Calculated properties

Task: estimate the DFT (r2SCAN) result for NaSbO3 (Cmcm).
Answer: G-modulus 56 GPa and modulus of elasticity 141 GPa